Calculated properties

| formula | case | functional | remark | activation barrier from the start of the path [eV] | reverse barrier from the adsorbed products [eV] | Ea,overall incl. desorption (largest energy increase from any state to a later one) [eV] |
|---|---|---|---|---|---|---|
| amorphous SiO₂ with a surface OH concentration of 4.1 per nm² | reaction O-H* + O-Co(iPr-amd)* → (O)2Co* + HiPr-amd (later ligand exchange; following O-H* + Co(iPr-amd)2 → O-Co(iPr-amd)* + HiPr-amd; the grafted Co is bonded to one O of the surface; iPr-amd = N,N'-diisopropylacetamidinato), 1.45 nm² surface cell | RPBE//r2SCAN+rVV10 | r2SCAN+rVV10 missed its lab check on barriers; a spin crossing wasn't calculated; may be largely strain; one patch of a glass that a learned potential made; the reference surface isn't in its lowest form | 0.11 | 0.60 | 0.82 |